## pristine Cu(111) against a methylated amorphous SiO2 model of SiOCH bearing 2.8 Si-CH3 and 1.4 OH groups per nm², initial uptake of tetrakis(ethylmethylamido)hafnium with no inhibitor, P_prec = 10 Pa
transition-state theory on optB88-vdW//r2SCAN+rVV10 (no better than guessing on published processes) results
remark: r2SCAN+rVV10 missed its lab check on sticking probabilities; first steps on ideal surfaces, not a film's selectivity; one patch of a glass that a learned potential made; the slab may have a lower form; this approach missed its lab check on selectivity; uptake on Cu(111) may be too high; uptake on SiOCH may be too high
log10 of the uptake rate ratio of Cu(111) to SiOCH at 150 °C: 0.0
log10 of the uptake rate ratio of Cu(111) to SiOCH at 250 °C: 0.0
log10 of the uptake rate ratio of Cu(111) to SiOCH at 350 °C: -0.3